## W2S3Te (#156), +1% uniaxial strain along [11-20]
B1WC results
calculated band gap: 1.03 eV